aqueous conversion of [Pb(C6H6O7)(H2O)5] (distorted pentagonal pyramidal, singlet, ligand bound by 1 carboxyl O, protonated at alcohol O and carboxyl O) to [Pb(C6H6O7)] (trigonal pyramidal, singlet, ligand bound by 1 alcohol OH and 2 carboxyl O, protonated at carboxyl O and coordinated alcohol O), balanced by liquid water; ligand, in any protonation state: citrate by PBE0-D3(BJ)/SMD//B3LYP-D4 with no outer waters (remark: not checked against measurements) => standard Gibbs energy difference (products − reactants) at 25 °C -24.1 kJ mol⁻¹
aqueous conversion of [Cd(C3H2O4)(OH)(H2O)3]⁻ (distorted trigonal bipyramidal, singlet, ligand bound by 1 carboxyl O) to [Cd(C3H2O4)(OH)(H2O)2]⁻ (tetrahedral, singlet, ligand bound by 1 carboxyl O), balanced by liquid water; ligand, in any protonation state: malonate by LC-ωPBE-D3(BJ)/SMD//B3LYP-D4 with no outer waters (remark: not checked against measurements) => standard Gibbs energy difference (products − reactants) at 25 °C -6.1 kJ mol⁻¹
aqueous conversion of [Mn(H3SiO4)2(H2O)4] (octahedral, sextet, ligand bound by 2 O, protonated at O ×6) to [Mn(H3SiO4)2(H2O)3] (trigonal bipyramidal, sextet, ligand bound by 2 O, protonated at O ×6), balanced by liquid water; ligand, in any protonation state: silicate by ωB97M-V/SMD//B3LYP-D4 with no outer waters (remark: not checked against measurements) => standard Gibbs energy difference (products − reactants) at 25 °C 1.2 kJ mol⁻¹
the aqueous conversion of [Y(C6H5O2)(H2O)6]²⁺ (dodecahedral, singlet, ligand bound by 1 phenolic O and 1 phenolic OH, protonated at coordinated phenolic O) to [Y(C6H5O2)(H2O)5]²⁺ (capped trigonal prismatic, singlet, ligand bound by 1 phenolic O and 1 phenolic OH, protonated at coordinated phenolic O), balanced by liquid water; ligand, in any protonation state: catecholate by PBE0-D3(BJ)/SMD//B3LYP-D4 with no outer waters (remark: not checked against measurements) => standard Gibbs energy difference (products − reactants) at 25 °C 1.4 kJ mol⁻¹